compound & symmetry & method & hole mass (harmonic mean over directions) [m_e] & shear modulus (Hill average) [GPa] & Young's modulus (Hill average) [GPa] & elastic constant C11 [GPa] & elastic constant C12 [GPa] \\
\hline
Al₂AsSb & P4̄m2, No. 115 & r2SCAN & 0.223 & 37.87 & 94.95 & 122.0 & 24.17 \\